Simulation summary

- TiSiN2O (space group Cc, No. 9), (010)-oriented surface, 11.6 Å film: PBE E_vac − E_VBM 5.24 eV
- fcc Ru, (001)-oriented surface, 13.2 Å film: EAM (force field) surface energy γ 2.87 J/m^2
- C15 Laves phase Pd2Ba (space group Fd-3m, No. 227): LDA density of states N(E) averaged over approximately E_F ± 0.4 eV 0.302 states/eV per atom
- ordered Ga0.4Al0.6As (space group Cm, No. 8), (11-20)-oriented surface, 4.0 Å film: PBEsol electron affinity (EA) 3.78 eV